DFT results

Crystal  Space group  System  Functional  Remark  Maximum binding energy among the configurations examined (attraction positive) [eV]
hexagonal ruthenium  P63/mmc, no. 194  substitutional-interstitial Ti-N pair (Ti on the Ru site), 96 atoms in the defect-free supercell  DFT-r2SCAN  not checked against measurements  0.937